compound, space group, system, functional, softest optical mode frequency at q = 0 (negative if unstable) [1/cm]
Sc4InAl, P-6m2, +4.5% shear strain between [0001] and [1-100], HSE06 hybrid DFT, 81.93
TaWMoRh, P4mm, -, HSE06 hybrid DFT, 105.2
LaPt2SrZn2, "P-3m1, trigonal", -, BLYP, 55.32
CdO6Sr2Zn3, "C2, monoclinic", keeping the Ba2Zn3CdO6 lattice, SevenNet-l3i5 (machine-learned potential), -94.55